Simulation summary

Crystal & System & Theory & Remark & Result \\
\hline
isolated slab with 6 metal-atom layers built from bulk P21/c ZrO₂ in the (010) orientation & uncovered surfaces & r2SCAN+rVV10 & this method missed its lab check & percent change in the distance between cation planes 1 and 2 with respect to the bulk (counting inward from each surface and averaging the two) -7.9 %; percent change in the distance between cation planes 2 and 3 with respect to the bulk (counting inward from each surface and averaging the two) 2.0 %; percent change in the distance between cation planes 3 and 4 with respect to the bulk (counting inward from each surface and averaging the two) -0.7 % \\
unsupported 8-cation-layer HfO₂ (112) slab cleaved from the tetragonal P42/nmc phase & 3.6 × 3.6 × 5.2 Å cell setting, -3% equibiaxial strain, adsorbate-free & r2SCAN+rVV10 & this method missed its lab check; it may have no barrier to the lower form; only metastable & percent change in the distance between cation planes 1 and 2 with respect to the bulk (counting inward from each surface and averaging the two) -13.6 %; percent change in the distance between cation planes 2 and 3 with respect to the bulk (counting inward from each surface and averaging the two) 3.8 %; percent change in the distance between cation planes 3 and 4 with respect to the bulk (counting inward from each surface and averaging the two) 3.3 %; percent change in the distance between cation planes 4 and 5 with respect to the bulk (counting inward from each surface and averaging the two) -2.3 % \\
a free-standing (100) film of 6 cation layers cut from non-polar orthorhombic (Pbcn) Hf0.5Zr0.5O2 & indexed on a 4.9 × 5.7 × 5.2 Å cell, Hf and Zr in alternate planes, at +3% biaxial strain, bare & r2SCAN+rVV10 & this method missed its lab check & percent change in the distance between cation planes 1 and 2 with respect to the bulk (counting inward from each surface and averaging the two) -0.5 %; percent change in the distance between cation planes 2 and 3 with respect to the bulk (counting inward from each surface and averaging the two) -0.1 %; percent change in the distance between cation planes 3 and 4 with respect to the bulk (counting inward from each surface and averaging the two) -0.1 % \\